* Cd2OsC6N6 [P-31m], neutral N monovacancy, 30-atom supercell, referenced to the pure elements: SCAN+rVV10 (remark: doubtful: it includes the strain energy of another functional's geometry) defect formation energy 4.71 eV
* ZrHf2SiC4 [P3m1], neutral Hf-on-Zr antisite defect, 32-atom supercell, referenced to the pure elements: r2SCAN+D3(BJ)+SOC defect formation energy -0.16 eV